Computed values

| crystal | space group | case | theory | remark | aluminum-27 A-tensor principal value closest to zero [MHz] | principal ²⁷Al hyperfine coupling of second-largest magnitude [MHz] | ²⁷Al principal hyperfine constant A_ii (largest in magnitude) [MHz] |
|---|---|---|---|---|---|---|---|
| α-alumina | R-3c | Ge replacing Al neighboring Ca replacing Al (GeAl–CaAl), charge +2, spin 1, about C1 symmetry, nucleus: Al with 6 O at 1.80 to 2.15 Å, 5.86 Å from the atom with the most spin | DFT-HSE06 | the isotropic part lacks core polarization | -11.7 | -12.4 | -12.7 |
| wurtzite aluminum nitride | P63mc | Ti replacing Al neighboring C replacing N (TiAl–CN), charge +1, spin 1/2, about C3v symmetry, nucleus: Al with 3 N at 1.87 to 1.89 Å and 1 C at 1.98 Å, 1.98 Å from the atom with the most spin, mean of 3 alike | DFT-HSE06 | the isotropic part lacks core polarization | -15.9 | -21.9 | -22.9 |